r²SCAN run on Na3BiMg2O6 [C2/m] finished: E_form = -2.0 eV atom⁻¹
r²SCAN run on Li3MnZr2Se6 [C2/m] finished: E_form = -1.4 eV atom⁻¹